DFT results

- Mg2FeTi3N6 (space group C2/m), (131) surface, slab: large: RPBE RPBE adsorption energy of H -0.52 eV, energy of adsorption of OH (GGA-RPBE) -0.13 eV, ΔE(*H) − ΔE(*OH) (GGA-RPBE) -0.39 eV
- ScCo8Ru8InAl14 (space group P-4m2), (001) surface: RPBE RPBE adsorption energy of H -0.64 eV